compound & theory & result \\
\hline
P63/mmc Ti(10-10) on P-3m1 HfS2(0001) & r2SCAN+rVV10 & shortest distance across 2.31 Å; interface dipole -1.40 eV \\
C2/m NbTe2(20-1) on Fd-3m Si(111) & r2SCAN+rVV10 & shortest distance across 2.58 Å \\
cubic Mo(110) on cubic KMgH$_3$(110) & r2SCAN+rVV10 & shortest distance across 1.90 Å; interface dipole 2.07 eV \\
Pm-3m LaMg(110) on R-3m BaGeF6(11-20) & r2SCAN+rVV10 & shortest distance across 2.26 Å; interface dipole 0.67 eV \\
rhombohedral Y$_2$C(10$\bar{1}$4) on monoclinic HfZrO$_4$(001) [ferroelectric hafnia (100)] & r2SCAN+rVV10 & shortest distance across 2.23 Å; interface dipole -1.22 eV \\
tetragonal Fe$_2$B(001) on orthorhombic BiVO$_4$(010) & r2SCAN+rVV10 & shortest distance across 1.40 Å; interface dipole 0.23 eV \\
tetragonal Pt$_2$Si(101) on SiO$_2$(001) [I$\bar{4}$2d] & r2SCAN+rVV10 & shortest distance across 1.67 Å; interface dipole -2.16 eV \\
TaN(10$\bar{1}$0) [P$\bar{6}$m2] on trigonal Te(10$\bar{1}$0) & r2SCAN+rVV10 & shortest distance across 2.70 Å; interface dipole 0.60 eV \\
rhombohedral TeO$_3$(10$\bar{1}$1) on cubic Si(111) & r2SCAN+rVV10 & shortest distance across 1.60 Å \\
hexagonal Mg(10$\bar{1}$0) on orthorhombic ZnSiN$_2$(100) & r2SCAN+rVV10 & shortest distance across 1.98 Å; interface dipole -0.96 eV \\
cubic NbRh$_3$(110) on monoclinic TiS$_3$(10$\bar{1}$) & r2SCAN+rVV10 & shortest distance across 2.34 Å; interface dipole -0.78 eV \\
orthorhombic Cu$_2$GeTe$_3$(121) on tetragonal SnO$_2$(101) & r2SCAN+rVV10 & shortest distance across 1.83 Å; interface dipole -1.30 eV \\
I4/m Ti4O5(101) on C2/m As2Te3(100) & r2SCAN+rVV10 & shortest distance across 2.46 Å; interface dipole -1.22 eV \\
cubic YbHg(110) on tetragonal InGaSb$_2$(112) [zincblende (110)] & r2SCAN+rVV10 & shortest distance across 2.88 Å; interface dipole -1.03 eV \\
trigonal Zr$_5$Te$_6$(11$\bar{2}$0) on monoclinic ZrS$_3$(001) & r2SCAN+rVV10 & shortest distance across 2.43 Å; interface dipole -1.09 eV \\
hexagonal Be(0001) on monoclinic Ga$_2$Se$_3$(010) & r2SCAN+rVV10 & shortest distance across 2.30 Å; interface dipole 1.00 eV \\
Pnma ZrPtGe(001) on P63/mmc WSe2(0001) & r2SCAN+rVV10 & shortest distance across 2.60 Å; interface dipole 0.35 eV \\
hexagonal NbSi$_2$(0001) on cubic GeTe(111) & r2SCAN+rVV10 & shortest distance across 2.35 Å; interface dipole -0.53 eV \\
Pnma GeSe(100) on P3121 GeO2(10-11) & r2SCAN+rVV10 & shortest distance across 1.81 Å \\
hexagonal Pr(0001) on hexagonal CdSe(11$\bar{2}$0) & r2SCAN+rVV10 & shortest distance across 2.87 Å; interface dipole -1.05 eV \\
hexagonal Ti$_2$AlN(0001) on trigonal Pd$_3$P$_2$S$_8$(0001) & r2SCAN+rVV10 & shortest distance across 2.28 Å; interface dipole -0.62 eV \\
hexagonal Nb$_3$Se$_4$(10$\bar{1}$0) on orthorhombic Sr$_3$SiO(100) & r2SCAN+rVV10 & shortest distance across 2.69 Å; interface dipole 1.56 eV \\
cubic PaN(100) on tetragonal HfO$_2$(001) & r2SCAN+rVV10 & shortest distance across 2.28 Å; interface dipole -0.69 eV \\
I4/mcm CuAl2(211) on Ibam Ba2ZnSb2(011) & r2SCAN+rVV10 & shortest distance across 2.48 Å; interface dipole 0.63 eV \\